According to r2SCAN+rVV10, the etch step SF6(g) → 2 F (each on 1 Ru) + SF4 (near the surface, with no covalent bond to it) (SF6 breaking its S-F bond) on clean RuO2(110) (1.18 nm² surface cell) (remark: r2SCAN+rVV10's magnetism here may be an artefact) has a Bader charge of the reacting Ru atom at the transition state of 1.80 e, a Bader charge of the reacting S atom at the transition state of 3.55 e and a Bader charge of the reacting F atom at the transition state of -0.58 e.